| formula | symmetry | case | method | remark | substitution energy [eV] |
|---|---|---|---|---|---|
| C11b tungsten disilicide | - | Al_Si, 1-in-18 replacement | DFT (r2SCAN) | doubtful: it includes the strain energy of another functional's geometry | 0.02 |
| Co3Ni2Si10 | P-1 | Au_Ni, 1-in-4 replacement | DFT (r2SCAN) | - | 2.35 |
| Cd3Mg3SSe5 | P3m1 | P_Se (site 2 of 5), 1-in-20 replacement | PET-OMat-S (machine-learned potential) | - | 1.58 |
| ordered Al0.5In0.5GaO3 | R3 | Cd_Al, 1-in-4 replacement | PBEsol+D3(BJ) | doubtful: it includes the strain energy of another functional's geometry | 7.05 |
| VTaC2 | R-3m | W_Ta, 1-in-7 replacement | AM05 | doubtful: it includes the strain energy of another functional's geometry | 1.49 |
| ordered Ge1.5Si1.5N4 | C2 | B_Ge (site 1 of 2), 1-in-6 replacement | SCAN | doubtful: it includes the strain energy of another functional's geometry | -0.16 |
| TiSiC2 | P3m1 | Nb_Ti (site 3 of 4), 1-in-12 replacement | SevenNet-l3i5 (machine-learned potential) | - | 0.63 |
| B4P3N | P-43m | Se substituting for P, 1 in 12 | DFT-PBE | - | 2.29 |
| Mg2TiGeO6 | R3 | F_O (site 2 of 2), 1-in-24 replacement | DFT-PBE | - | 0.30 |
| Ag3ClBr2 | P-3m1 | Zn_Ag (next to 3 Br and 3 Cl), 1-in-12 replacement | revPBE+D3(BJ) | doubtful: it includes the strain energy of another functional's geometry | 0.31 |
| SnCSi6 | R3m | Al_C, 1-in-4 replacement | DFT-PBE | - | -1.68 |
| SiGeN2O | P21 | In substituting for Ge, 1 in 6 | DFT-PBE | - | 2.76 |
| δ′-dititanium nitride | - | Cl_N, 1-in-10 replacement | MACE-MPA-0 (machine-learned potential) | - | 4.39 |
| ordered Hf0.5Zr0.5SiO4 | I-4m2 | In_Si (site 2 of 2), 1-in-8 replacement | MACE-MPA-0+D3(BJ) (machine-learned potential) | - | 7.23 |
| NaCl-type hafnium carbide | - | Zr_Hf, 1-in-16 replacement | DFT-PBE | doubtful: it includes the strain energy of another functional's geometry | 0.11 |
| Pd2Si (palladium silicide) | Pnma | Au_Pd (4-fold site), 1-in-16 replacement | DFT (r2SCAN) | - | 1.39 |